Simulation summary

formula  system  method  remark  s contribution to the local spin moment in the PAW sphere [electrons]  α minus β p-electron population in the atom's PAW sphere [electrons]
amorphous InGaZnO4 (cooled at 270 K/ps)  O atom (neighbours Ga at 1.81 Å (which has 3 O), Zn at 1.98 Å (4 O), In at 2.12 Å (5 O); 2.85 Å from the defect) at an O vacancy (charge +1; the missing O was bonded to 1 In, 1 Ga and 2 Zn; nearest metals Ga at 1.9 Å, In at 2.2 Å, Zn at 2.4 Å, Zn at 2.6 Å and Ga at 3.4 Å)  LAK on r2SCAN geometries  a learned potential made the glass; this form is never the stable one in HSE06  0.005  0.058